Q: What does r2SCAN+rVV10 give for a surface O atom (bonded to 2 Hf, and to Mg of the adsorbate; 0.7 Å below the adsorbate-free surface's top heavy atom; one of 2 alike) beside the adsorbed product of the step O-H* + MgCp2 → O-Mg(C5H5)* + CpH on hydroxylated m-HfO$_{2}$(001) at a bridging OH coverage of 7.6 nm⁻² (θ = 0.95 nm⁻²) (remark: the product may have lower forms)?
A: The minimum O–Hf bond length is 2.03 angstrom, the longest O-Hf bond distance is 2.08 angstrom and the O–Mg(ads) bond length is 2.00 angstrom.